DFT results

| Compound | Symmetry | Method | Remark | Excess enthalpy over a mechanical mixture of P-4 Ga2VPO8 and P-4 Ga2NbPO8 [meV per atom] |
|---|---|---|---|---|
| Ga4NbVP2O16 | I-4, #82 | revTPSS | doubtful: it includes the strain energy of another functional's geometry | -0.099 |